Computed values

- trigonal Ba6NiCu in P-31c, substitutional zinc impurity at the nickel site, 1-in-4 replacement: HSE06 substitution energy 0.02 eV
- ScTi2Ni3 in P4/mmm: MACE-MPA-0 (machine-learned potential) volume 14.5 Å³/atom
- hexagonal ScS in P63/mmc, substitutional yttrium impurity at the scandium site, 1-in-18 replacement: PBEsol density of states within about 0.4 eV of the Fermi level 0.594 states/eV per atom
- tetragonal SnSTe in I41md, neutral sulfur vacancy defect, 24-atom simulation cell: r²SCAN mean outward shift of the defect site's first shell of neighbours -0.473 Å, largest shift of a host atom 1.522 Å
- (11-20) rhombohedral CdZn3Te4 surface in R3m, thickness t = 10.9 Å: HSE06 surface energy 0.24 J/m2
- α-As2Te3, substitutional aluminum impurity at the arsenic site (3-fold site), 1-in-12 replacement: r2SCAN+D3(BJ) substitution energy -0.79 eV
- orthorhombic Si2CGe in Pmc21, neutral silicon vacancy defect (site 4 of 4), 32-atom host supercell, chemical potentials taken from the elemental phases: MACE-MPA-0 (machine-learned potential) (remark: doubtful: it relaxed to a cell whose proportions differ from the given one's by over 8%) formation energy 1.10 eV
- (11-20) rhombohedral YNi4GaAl2 surface in R-3m, thickness t = 4.0 Å: LDA computed band gap 0.00 eV
- Hf2Pt3 in I4/mmm, (001) surface, 7.3 Å film: N12 (remark: doubtful) density of states within about 0.2 eV of the Fermi level 0.848 states/eV per atom
- Ba2MgBi2 in Cmc21, (110) surface, 4.8 Å film: HSE06 computed band gap 1.33 eV
- (0 1 0) orthorhombic VGaO3 surface in Cmcm, thickness t = 6.0 Å: PBEsol (remark: not the ground state) work function 3.79 eV
- Ca4BiTe2I in I4/mmm: r²SCAN (remark: doubtful) electron effective mass 0.36 m_e
- (1 0 0) monoclinic Ba3Pd7In2 surface in C2/m, thickness t = 14.0 Å: r2SCAN+SOC work function 3.25 eV
- (11-20) trigonal RbGeO6I surface in P312, thickness t = 7.6 Å: r²SCAN surface energy 0.91 J/m2
- monoclinic Sr4MgZnSbAs3 in Cm: HSE06 volume 29.4 Å³/atom
- SbPS4 in C2221, (110) surface, 5.4 Å film: HISS+SOC ionization potential 6.99 eV
- (1 0 1) tetragonal Ca3Ag2Zn surface in P4/mmm, thickness t = 3.4 Å: PBEsol (remark: doubtful) density of states within about 0.2 eV of the Fermi level 0.921 states/eV per atom
- (11-20) rhombohedral HfZr2NbN4 surface in R3m, thickness t = 6.4 Å: HSE06 density of states within about 0.2 eV of the Fermi level 0.357 states/eV per atom
- triclinic Pd4CuAg in P-1: PBEsol volume 14.4 Å³/atom
- monoclinic Si3GeC6 in Cm: r²SCAN mean distance from Si to its 3 nearest neighbours 1.886 Å, mean distance from Ge to its 3 nearest neighbours 1.959 Å
- (1 1 0) tetragonal Y5GaAl4 surface in P4/mmm, thickness t = 5.0 Å: r²SCAN density of states within about 0.2 eV of the Fermi level 0.733 states/eV per atom
- cubic Cu3AsS4 in P-43m, substitutional lead impurity at the arsenic site, 1-in-4 replacement: PBEsol density of states within about 0.4 eV of the Fermi level 0.413 states/eV per atom
- cubic ZnTa2N4 in Fd-3m: r²SCAN computed widest gap near the Fermi level 0.563 eV, computed gap between filled and empty levels 0.563 eV
- Al4SeS3Cl4 in P3m1: HSE06+D3 density 2.385 g/cm³, mean distance to the nearest neighbour 2.161 Å, lattice constant a 7.324 Å, lattice constant c 6.367 Å, mean distance from S to its 3 nearest neighbours 2.304 Å, mean distance from Se to its 3 nearest neighbours 2.416 Å
- ZrAuIn, film, in (10-10) orientation,, ≈12-Å-thick layer with the outermost Au substituted by Ag, indices in the ordered crystal's lattice basis: HSE06 density of states within about 0.2 eV of the Fermi level 0.600 states/eV per atom
- Hf6Ta2C5N3 in Pm, neutral N vacancy (site 2 of 3), 32-atom cell: PBEsol density of states within about 0.4 eV of the Fermi level 0.277 states/eV per atom
- hexagonal Mg3Ir2PtIn3 in P-62m, neutral platinum antisite on the iridium site, 27-atom simulation cell: PBEsol density of states within about 0.4 eV of the Fermi level 0.415 states/eV per atom
- (1 0 0) orthorhombic TaIr5 surface in Cmmm, thickness t = 7.7 Å: HSE06 (remark: doubtful: it includes the strain energy of another functional's geometry) surface energy 3.63 J/m2
- monoclinic ZrTi2Sn2Se10 in C2/m: LDA density of states within about 0.4 eV of the Fermi level 0.279 states/eV per atom
- (1 1 0) tetragonal TaMn4Al3 surface in P4/mmm, thickness t = 4.2 Å: r2SCAN+rVV10 largest spin moment on one atom 3.939 μB
- (1 0 0) monoclinic Mg3Rh2Zn4 surface in C2/m, thickness t = 4.2 Å: HSE12s computed band gap 0.00 eV
- FeCoPt in I4mm, (110) surface, 9.5 Å film: HSEsol magnetic moment 1.92 μB/atom